Computed values

Ca$_3$Se$_4$Sn (P4/mmm, #123) was studied in G0W0 with spin-orbit coupling, where its calculated band gap equals 0.88 eV.

Within DFT (r2SCAN), O$_4$VZn$_2$ (Imma, #74) is found to have a shear modulus of 61 GPa and a Young's modulus of 166 GPa.

Within DFT (r2SCAN), Ag$_2$S$_4$SiZn (Pc, #7) is found to have a volume of 20.9 Å³ per atom.

Within DFT (r2SCAN), the Ba$_3$H$_8$La (111) surface (Pm$\bar{3}$m, #221) is found to have a surface energy of 0.36 J/m².

Within DFT (r2SCAN), Mn$_3$SiW$_2$ (P6$_3$/mmc, #194) is found to have a density of 12.23 g/cm³, a cohesive energy of 5.19 eV/atom and a states at Fermi level of 0.45 per eV per atom.

Ba$_4$FeO$_8$Ta (Cmmm, #65) was studied in r²SCAN+U, where its shear modulus equals 53 GPa and its Young's modulus equals 137 GPa.

Within DFT (r2SCAN), Fe$_2$GaSi (Fm$\bar{3}$m, #225) is found to have an energy of formation of -0.03 eV per atom.

HfN$_4$Y$_3$ (C2/m, #12) was studied in DFT (r2SCAN), where its energy of formation equals -1.98 eV per atom.

O$_2$Os (P4$_2$/mnm, #136) was studied in DFT (r2SCAN), where its net moment equals 0.00 μB per atom.

Ba3CrO6 (Cmc21) was studied in r²SCAN+U, where its bulk modulus equals 37 GPa.

Within DFT (r2SCAN), the (010) surface of BaGe2 (Pnma) is found to have a surface energy of 0.51 J/m².

Within r²SCAN+rVV10, GeInSe$_3$ (R$\bar{3}$, #148) is found to have a net moment of 0.00 μB per atom.

Within DFT (r2SCAN), the Au$_4$Sc$_3$Zn$_2$ (110) surface (I4/mmm, #139) is found to have a work function of 4.14 eV.

AlNiS$_7$Y$_3$ (P6$_3$, #173) (double counting: fixed, bands: r2scan, kelvin: 600) was studied in r²SCAN+DMFT at 600 K with a fixed double counting, paramagnetic, where its paramagnet's gap by DMFT equals 0.0 eV, its paramagnet's largest lasting local moment along one axis by DMFT equals 1.18 μB and its largest instantaneous local moment along one axis by DMFT equals 1.37 μB.

NiSnY (P$\bar{6}$2m, #189) was studied in DFT (r2SCAN), where its net moment equals 0.00 μB per atom.

Within r²SCAN+rVV10, the zinc-blende AsIn (100) surface is found to have a surface energy of 0.87 J/m². In the lab, AsIn (F-43m) shows a surface energy of 0.43 J/m² (single crystal, (110) face, indentation).